Simulation summary

zinc-blende ZnSe [F-43m], Sc substitutional on Zn (Sc_Zn), charge +1, atom: Se with 3 Zn at 2.50 Å and 1 Sc at 2.56 Å, 2.6 Å from the defect by r2SCAN => Bader charge of Se (ground state) -0.95 e, change in the Bader charge of Se (from the perfect crystal) -0.15 e